{"formula": "WThB4", "sg": "Cmmm", "xc": "derived from Eliashberg theory (on r²SCAN's linear response, with PBEsol's spin-orbit correction)", "clean-limit depairing current density [MA/cm²]": 0.00}
{"formula": "Al2ZnPd5", "sg": "Pbam", "xc": "r²SCAN+rVV10", "ΔH_f [eV per atom]": -0.75}
{"formula": "YFeCo3B", "sg": "P6/mmm", "xc": "r²SCAN", "net magnetic moment μ [μ_B/atom]": 0.00, "observed": "saturation moment per atom = 0.717 μB"}
{"formula": "La2Ni3ZnSi4", "sg": "P-4m2", "xc": "r²SCAN", "ΔH_f [eV per atom]": -0.72}
{"formula": "PdGa", "sg": "P213", "xc": "revTPSS", "density [g cm⁻³]": 10.09, "DOS at the Fermi level [per eV per atom]": 0.27}
{"formula": "(103)-oriented SnAl2CaAs4 surface", "sg": "I-42m", "xc": "r²SCAN+rVV10", "surface energy σ [J m⁻²]": 0.71}
{"formula": "(21-30)-oriented CrSr3Se5 surface", "sg": "P6_3/mcm", "xc": "r²SCAN", "vacuum work function [eV]": 2.92}
{"formula": "CoSm2BaO5", "sg": "Imm2", "xc": "r²SCAN+U", "shear elastic modulus [GPa]": 56, "modulus of elasticity in tension [GPa]": 148}
{"formula": "In2Y6C", "sg": "Fm-3m", "xc": "r²SCAN", "remark": "the magnetic order is undecided", "net magnetic moment μ [μ_B/atom]": 0.11}
{"formula": "rubidium trisulfide", "sg": "Cmc2_1", "xc": "r²SCAN+rVV10", "K_0 [GPa]": 19}
{"formula": "Ti3GeO8", "sg": "Cmmm", "xc": "r²SCANh", "calculated VBM–CBM gap [eV]": 2.88}
{"formula": "Pd2CsSb", "sg": "Pmmn", "xc": "r²SCAN+rVV10", "spectral width of the transparent region above the lowest plasmon frequency [eV]": 0.00, "width of the spectral range with hyperbolic behavior [eV]": 1.69, "C* value in CIELAB colour space": 8, "CIE 1976 lightness (L*)": 67, "a* (redness/greenness)": 7, "CIELAB yellow-blue coordinate b*": -5}